Computed values

LAK on r2SCAN geometries gives an O atom (bonded to 3 In; 3.31 Å from the defect) at interstitial H (charge +1; as a hydroxyl; nearest metals In at 2.6 Å, In at 2.7 Å, In at 2.7 Å, Zn at 2.8 Å and In at 2.9 Å) in amorphous In-Zn oxide (In:Zn = 2:1) (remark: such values missed their lab check; a learned potential made the glass; includes a lasting rearrangement of the glass) an electric quadrupole coupling constant C_Q of the O-17 nucleus of 5.64 MHz.
LAK on r2SCAN geometries predicts that an O atom (bonded to 3 Ga; 2.56 Å from the defect) at an O vacancy (charge +2; the missing O was bonded to 2 In and 1 Ga; nearest metals Ga at 2.0 Å, In at 2.1 Å, In at 2.5 Å, In at 3.0 Å and In at 3.2 Å) in amorphous In-Ga oxide (In:Ga = 1:2) (remark: such values missed their lab check; a learned potential made the glass) has an electric quadrupole coupling constant C_Q of the O-17 nucleus of 4.89 MHz.
LAK on r2SCAN geometries predicts that an O atom (bonded to 2 In and 1 Ga; 2.32 Å from the defect) at interstitial H (charge +1; as a hydroxyl; nearest metals In at 2.4 Å, In at 2.4 Å, In at 3.0 Å, Ga at 3.1 Å and Ga at 3.1 Å) in non-crystalline In-Ga oxide of metal composition In:Ga = 2:1 (remark: such values missed their lab check; a learned potential made the glass) has an electric quadrupole coupling constant C_Q of the O-17 nucleus of 4.74 MHz.
LAK on r2SCAN geometries predicts that an O atom (bonded to 3 Ga; 3.00 Å from the defect) at interstitial H (charge +1; as a hydroxyl; nearest metals Ga at 2.3 Å, Ga at 2.4 Å, Ga at 2.7 Å, Ga at 2.7 Å and Ga at 3.0 Å) in Ga2O3 with an amorphous structure (remark: such values missed their lab check; a learned potential made the glass) has an electric quadrupole coupling constant C_Q of the O-17 nucleus of 4.11 MHz.
HSE06 on r2SCAN geometries gives an O atom (bonded to 3 Ga at 1.85 to 2.02 Å) in amorphous Ga-Zn oxide (Ga:Zn = 5:1) (defect-free, quenched sample 7) (remark: such values missed their lab check; a learned potential made the glass) an electric quadrupole coupling constant C_Q of the O-17 nucleus of 6.83 MHz.
HSE06 on r2SCAN geometries gives an O atom (bonded to 3 In at 2.06 to 2.17 Å) in non-crystalline In-Ga oxide of metal composition In:Ga = 3:1 (defect-free, quenched sample 8) (remark: such values missed their lab check; a learned potential made the glass) an electric quadrupole coupling constant C_Q of the O-17 nucleus of -3.43 MHz.
LAK on r2SCAN geometries predicts that an O atom (bonded to 2 Ga and 1 Zn; 3.94 Å from the defect) at an O vacancy holding one H (charge -1; as H on metal; the missing O was bonded to 2 In and 2 Zn; nearest metals Zn at 1.5 Å, In at 1.7 Å, Zn at 2.1 Å, In at 2.5 Å and In at 3.5 Å) in amorphous indium gallium zinc oxide with an atomic ratio of In:Ga:Zn = 2:1:3 (remark: such values missed their lab check; a learned potential made the glass; it may ionize in a larger cell; metals trap two of the electrons, and in HSE06 such forms are almost never as stable as charge +1) has an electric quadrupole coupling constant C_Q of the O-17 nucleus of 4.93 MHz.
HSE06 on r2SCAN geometries gives an O atom (bonded to 1 In and 2 Ga; 3.36 Å from the defect) at an O vacancy (charge 0; the missing O was bonded to 1 In and 2 Ga; nearest metals In at 1.4 Å, Ga at 1.8 Å, Ga at 2.3 Å, In at 3.5 Å and In at 3.5 Å) in amorphous indium gallium zinc oxide with an atomic ratio of In:Ga:Zn = 3:1:1 (remark: such values missed their lab check; a learned potential made the glass; it may ionize in a larger cell) an electric quadrupole coupling constant C_Q of the O-17 nucleus of 5.91 MHz.
LAK on r2SCAN geometries gives an O atom (bonded to 1 Ga and 2 Zn; 2.99 Å from the defect) at interstitial H (charge +1; as a hydroxyl; nearest metals Ga at 2.4 Å, Zn at 2.4 Å, Zn at 2.5 Å, Ga at 2.6 Å and Zn at 2.7 Å) in amorphous Ga-Zn oxide (Ga:Zn = 1:5) (remark: such values missed their lab check; a learned potential made the glass) an electric quadrupole coupling constant C_Q of the O-17 nucleus of 3.25 MHz.
LAK on r2SCAN geometries predicts that an O atom (of a hydroxyl; neighbours Ga at 2.07 Å (which has 5 O), In at 2.12 Å (4 O); H at 0.979 Å; 0.98 Å from the defect) at interstitial H (charge +1; as a hydroxyl; nearest metals Ga at 2.5 Å, In at 2.6 Å, In at 2.7 Å, Ga at 2.9 Å and Zn at 3.0 Å) in amorphous indium gallium zinc oxide with an atomic ratio of In:Ga:Zn = 1:1:2 (remark: such values missed their lab check; a learned potential made the glass; the sign means little, as η is near 1) has an electric quadrupole coupling constant C_Q of the O-17 nucleus of -6.05 MHz and a ηQ of 0.82.
HSE06 on r2SCAN geometries gives an O atom (bonded to 1 In and 3 Zn at 2.00 to 2.11 Å) in amorphous indium gallium zinc oxide with an atomic ratio of In:Ga:Zn = 5:1:6 (defect-free, quenched sample 5) (remark: such values missed their lab check; a learned potential made the glass) an electric quadrupole coupling constant C_Q of the O-17 nucleus of 1.17 MHz.
HSE06 on r2SCAN geometries gives an O atom (bonded to 3 Ga at 1.87 to 1.99 Å) in amorphous indium gallium zinc oxide with an atomic ratio of In:Ga:Zn = 1:4:1 (defect-free, quenched sample 4) (remark: such values missed their lab check; a learned potential made the glass) an electric quadrupole coupling constant C_Q of the O-17 nucleus of 4.82 MHz.
HSE06 on r2SCAN geometries gives an O atom (bonded to 3 Ga at 1.84 to 1.92 Å) in non-crystalline In-Ga oxide of metal composition In:Ga = 1:5 (defect-free, quenched sample 6) (remark: such values missed their lab check; a learned potential made the glass) an electric quadrupole coupling constant C_Q of the O-17 nucleus of 6.56 MHz.
HSE06 on r2SCAN geometries gives an O atom (neighbours In at 2.03 Å (which has 4 O), Zn at 2.05 Å (3 O), In at 2.13 Å (5 O), In at 2.29 Å (6 O); 2.96 Å from the defect) at an O vacancy with one H 2.2 Å away (charge -1; as H on metal; the missing O was bonded to 1 In and 3 Zn; the metals nearest to the vacant site are Zn at 1.5 Å, In at 1.9 Å, Zn at 2.4 Å, Zn at 2.5 Å and Zn at 3.7 Å) in amorphous indium gallium zinc oxide with an atomic ratio of In:Ga:Zn = 2:1:2 (remark: such values missed their lab check; a learned potential made the glass; metals trap two of the electrons, and in HSE06 such forms are almost never as stable as charge +1) an electric quadrupole coupling constant C_Q of the O-17 nucleus of -2.59 MHz and a ηQ of 0.77.
HSE06 on r2SCAN geometries gives an O atom (bonded to 2 In and 2 Zn at 1.99 to 2.19 Å) in amorphous indium gallium zinc oxide with an atomic ratio of In:Ga:Zn = 1:1:4 (defect-free, quenched sample 5) (remark: such values missed their lab check; a learned potential made the glass) an electric quadrupole coupling constant C_Q of the O-17 nucleus of 3.43 MHz.
LAK on r2SCAN geometries predicts that an O atom (bonded to 1 In, 1 Ga and 1 Zn; 1.68 Å from the defect) at interstitial H (charge +1; as a hydroxyl; nearest metals Ga at 2.3 Å, In at 2.5 Å, Ga at 2.8 Å, In at 2.9 Å and Zn at 3.0 Å) in amorphous indium gallium zinc oxide with an atomic ratio of In:Ga:Zn = 5:1:3 (remark: such values missed their lab check; a learned potential made the glass; includes a lasting rearrangement of the glass) has an electric quadrupole coupling constant C_Q of the O-17 nucleus of 2.79 MHz.